Simulation summary

[r²SCAN] O vacancy with 2 Al substituting for 2 adjacent Hf near the monoclinic HfO2(001)/amorphous SiO2 interface, at a depth of 0.2 Å in monoclinic HfO2 from interface 1 (remark: one site in one model; a nearby site is lower; a lower state of another sort isn't counted; the same calculation in HSE06 missed its lab check): Fermi level above the monoclinic HfO2 VBM at which charge states +1 and 0 have equal formation energy = 0.45 eV, Fermi level above the monoclinic HfO2 VBM at which charge states 0 and -1 have equal formation energy = 3.22 eV